Calculated properties

r²SCAN predicts that PdMgO₃ (R3c, no. 161) (600 K) has a phonon thermal conductivity along the a axis of 14 W/(m K), a phonon thermal conductivity along b of 14 W/(m K) and a LTC along the c-axis of 18 W/(m K).

r²SCAN gives reidite (zirconium orthosilicate) (I4₁/a, no. 88) (600 K) a lattice thermal conductivity of 7.9 W/(m K), a lattice thermal conductivity κ_pure of isotopically pure material of 8.0 W/(m K), a lattice thermal conductivity at a grain size of 100 nm of 6.1 W/(m K), a lattice contribution to the thermal diffusivity of 2.1 mm²/s, a C_V per unit volume of 3.70 MJ/(m³ K) and a heat-capacity-weighted anharmonic linewidth-to-frequency ratio in percent of 1.9.